| Crystal | Space group | Case | Functional | Remark | Result |
|---|---|---|---|---|---|
| monoclinic P21/c phase of HfO$_{2}$ with 6.25% substitutional Mo on the cation sublattice, compensated by vacancies on 3.12% of the same sublattice | - | fully relaxed, single Hf$_{29}$Mo$_{2}$O$_{64}$ SQS | r2SCAN+rVV10 | not checked against measurements | average ion-clamped dielectric constant ε$_{∞}$ 4.79 |
| reaction PF* → F* + P* on CoSi(100) | - | - | non-spin-polarized r2SCAN+rVV10//rev-vdW-DF2 | the same calculation in rev-vdW-DF2 missed its lab check; these minima needn't be the lowest | forward activation energy from the local minimum immediately preceding the transition state 0.142 eV; transition-state energy relative to the local minimum just after it on the reaction path 1.466 eV |
| CsCl-type IrAl | - | at the r2SCAN equilibrium geometry | DFT-r2SCAN | - | average Fermi velocity 9.29 ×10⁵ m/s |
| the gas-phase dissociation Mo(EtCp)(CO)2(NO) → Mo(CO)2(NO) + EtCp | - | - | PBE0-D3(BJ)//ωB97X-D3(BJ) | not checked against measurements; the double hybrid and the other functionals disagree | bond dissociation energy (BDE) at 0 K 4.94 eV |
| paired Sc_Al and O_N substituents at the 180° DW on (21-30) in wz-AlN | - | IDB* domain wall, kink-to-kink distance 2½ cells, step carried by the kinks already present, charge +1, two-site defect at (0.333, 0.667, 0) and (0.333, 0.667, 0.5) of the nonpolar parent unit cell, planar defect density of 1 per 82 Å² of wall | r2SCAN on r2SCAN+rVV10 geometries | not checked against measurements; uncorrected for its images' field, which can attract the wall | defect-to-DW binding energy (positive means attraction) 0.139 eV; abs(ΔE) between the two domains 0.295 eV |
| Ru(0001) with adsorbed BF$_{3}$ | - | - | optB88-vdW//rev-vdW-DF2 | the same calculation in rev-vdW-DF2 missed its lab check on binding energies | harmonic Gibbs free energy of adsorption at 10 Pa and 200 °C 0.76 eV; harmonic Gibbs free energy of adsorption at 10 Pa and 300 °C 0.96 eV; harmonic Gibbs free energy of adsorption at 10 Pa and 400 °C 1.16 eV |
| orthorhombic intermetallic YNiSn | Pnma, orthorhombic | relaxed using the r2SCAN functional, b the shortest axis and c the longest | LAK + Boltzmann transport with a constant mean free path | not checked against measurements | orbital magnetoresistance with the field perpendicular to the current (three-axis average, field × mean free path = 100 T nm) 2.2 %; orbital magnetoresistance with the field perpendicular to the current (three-axis average, field × mean free path = 1000 T nm) 46 %; orbital contribution to the longitudinal magnetoresistance at Bλ = 100 T nm, averaged over x, y and z 1.3 %; orbital contribution to the longitudinal magnetoresistance at Bλ = 1000 T nm, averaged over x, y and z 24 % |
| molybdenum adatom on iron (100) | - | - | RPBE | the same calculation in r2SCAN+rVV10 missed its lab check on barriers | activation energy for adatom hopping along the easiest direction 0.240 eV; exchange-mechanism migration barrier of the adatom at the surface 0.517 eV |
| oxidative addition reaction Mo(CO)₅ + CH₄ → MoH(CH₃)(CO)₅ in the gas phase | - | - | ωB97X-D3(BJ) | - | interatomic distance of the former C–H bond in the product 3.82 Å; Mayer bond order of the broken C-H bond in the product 0.00; Mo-C distance in the product (new bond) 2.29 Å; Mayer's bond order for the new molybdenum-carbon bond in the reaction product 0.94; Mo-H distance in the product (new bond) 1.71 Å; Mayer's bond order for the new molybdenum-hydrogen bond in the reaction product 0.70 |
| NH3 adsorbed on Mo(110) precovered with 2.7 CH2CHCH2 per nm² | - | 1.12 nm² cell | r2SCAN+rVV10//rev-vdW-DF2 | the same calculation in rev-vdW-DF2 missed its lab check on clean surfaces | adsorption energy E$_{ads}$ (negative = bound) -0.93 eV; adsorption energy relative to that on the clean surface (positive = destabilized) 0.28 eV |
| monoclinic intermetallic CuAl | C2/m, monoclinic | Ru on the Cu site, Cu(4i) site with d$_{NN}$ = 2.49 Å (to Al), cell angle β = 125° | LAK + defect scattering theory | not checked against measurements | Δρ$_{0}$,avg/c in the dilute limit 13.1 μΩ cm per at.% |
| breaking of the Si-N bond by H$_{2}$F$_{3}$⁻(aq) in SiN_x modeled as the cluster Si(NH$_{2}$)$_{2}$(OH)-NHSiH$_{3}$ | - | 1 M etchant, 3 more waters treated explicitly, associative channel | ωB97M-V/SMD//B3LYP-D4 | this method missed its lab check; the change with temperature is unreliable; probably overstates the barrier, as another protonated group would leave first; ωB97M-V's Si-N barriers are far below those from measured etch rates | Gibbs free energy of activation ΔG‡ at 80 °C for the greatest climb from the reactants or any previously reached minimum 46.4 kJ/mol; base-10 logarithm of the per-bond Eyring rate in s⁻¹ at 80 °C and an etchant concentration of 1 mol L⁻¹ 6.0 |
| benzene adsorbed on hydroxylated monoclinic HfO2(-111), with 2.3 terminal OH and 2.3 bridging OH per nm² | - | coverage 0.76 per nm², intact | r2SCAN+rVV10 | not checked against measurements | adsorption energy (negative if bound) -0.72 eV |
| amorphous InGaZnO4 with 6.9 OH per nm² | - | C atom (bonded to 3 H and Al; C-Al 1.95 Å) of intact adsorbed AlMe2Cl, coverage 0.86 per nm² | PBEsol ΔSCF on r2SCAN+rVV10 geometries | not checked against measurements; one small patch, and a learned potential made the glass; the surface is metastable, as it has a lower form; a bond of the surface opens | C 1s core-level shift (CLS) referenced to C coordinated by 3 H and Al in the free AlMe2Cl molecule -1.78 eV |
| isolated K⁰–Nb⁰ atom pair | - | lowest electronic state identified | scalar-relativistic r2SCAN | - | ε$_{HOMO}$(R = 1.2 Å) -4.31 eV; ε$_{HOMO}$(R = 1.3 Å) -4.18 eV; ε$_{HOMO}$(R = 1.4 Å) -3.92 eV; ε$_{HOMO}$(R = 1.5 Å) -3.62 eV; ε$_{HOMO}$(R = 1.6 Å) -3.39 eV; ε$_{HOMO}$(R = 1.8 Å) -3.06 eV |
| gas-phase reaction CoCl2 + H2 → CoHCl + HCl | - | - | ωB97M(2)//PBE0-D3(BJ) | not checked against measurements; the saddle lies below the separated products; oxidative addition wasn't searched | one-step barrier height in enthalpy at 298 K with respect to the free reactants 135.5 kJ/mol |
| a-InGaZnO (In:Ga:Zn = 1:1:2) | - | O atom (bonded to 2 In and 2 Zn; 2.74 Å from the defect) at an O vacancy holding one H (charge -1; as H on metal; the missing O was bonded to 1 In, 1 Ga and 2 Zn; nearest metals In at 1.7 Å, In at 2.1 Å, Zn at 2.2 Å, Ga at 2.7 Å and Zn at 3.2 Å) | LAK on r2SCAN geometries | such values missed their lab check; a learned potential made the glass; metals trap two of the electrons, and in HSE06 such forms are almost never as stable as charge +1; includes a lasting rearrangement of the glass | ¹⁷O quadrupolar coupling constant C_Q -2.66 MHz |
| clean (0001) surface of cobalt | - | C atom (in C10H8Co; bonded to H, 2 C and Co; one of 8 alike) of reacted CoCp2 (split into C10H8Co (on Co) and 2 × H (on Co)), surface coverage 1.19 nm⁻² | PBEsol ΔSCF on r2SCAN+rVV10 geometries | not checked against measurements; other products may be lower | E$_{B}$(C 1s) + Φ(adsorbate-free surface) − E$_{B}$(C 1s of C bonded to 4 H in gas-phase CH$_{4}$) -1.06 eV |
| Ta(NH$_{3}$)I$_{2}$ adsorbed on the nitrogen-terminated (10-11) face of epsilon-phase TaN | - | - | r2SCAN+rVV10//rev-vdW-DF2 | the same calculation in rev-vdW-DF2 missed its lab check; some starts fell apart, so it may be short-lived | reaction energy to form it from solid tantalum and gaseous HI, NH$_{3}$ and H$_{2}$ -5.72 eV |
| wurtzite Al0.75Sc0.25N with P on 8.33% of the anion sites | - | stress-free, one quasi-random Al36Sc12P4N44 cell, uniform polarization reversal through the layered hexagonal structure | DFT (LDA) | not checked against measurements | energy barrier for polarization reversal 170.1 meV per formula unit; reaction energy of polarization switching, E$_{final}$ − E$_{initial}$, without dopant rearrangement 30.5 meV per formula unit; spontaneous polarization P$_{s}$ (half the switched charge along c) 104.7 μC/cm² |
| an isolated pair of neutral Mn and Pt atoms | - | lowest electronic state found, classical scattering by the repulsive part of the potential, by centre-of-mass energy | scalar-relativistic LDA | not checked against measurements | σ$_{m}$ at 100 eV 4.08 Å²; σ$_{m}$ at 300 eV 2.69 Å²; σ$_{m}$ at 1000 eV 1.57 Å²; σ$_{m}$ at 3000 eV 0.871 Å² |
| wurtzite Al$_{0.75}$Sc$_{0.25}$N co-doped with Mg on 4.17% of cation sites and O on 4.17% of anion sites | - | fully relaxed, single Al$_{34}$Sc$_{12}$Mg$_{2}$N$_{46}$O$_{2}$ SQS | r2SCAN+rVV10 | - | mean basal-plane Born effective charge of N (⊥ c) -2.70 e; mean c-axis Born effective charge of N -2.83 e; mean basal-plane Born effective charge of O (⊥ c) -2.27 e; mean c-axis Born effective charge of O -2.56 e |
| splitting of surface-bound N$_{2}$H$_{4}$ into 2 surface-bound NH$_{2}$ fragments on iridium(111) with a pre-existing fluorine coverage of 13.6 atoms per nm² | - | surface cell area 1.03 nm² | optB88-vdW//rev-vdW-DF2 | the same calculation in rev-vdW-DF2 missed its lab check on clean surfaces' barriers; any barrier to entering the layer is left out; no saddle, and the path may rise further | apparent activation energy along the proposed path, relative to the reactant in the gas phase -3.72 eV |
| gaseous GaMe2(OSiH3)⁻ | - | doublet, anion of: dimethyl(siloxo)gallium | ωB97X-D3(BJ) | - | ZPE 2.700 eV |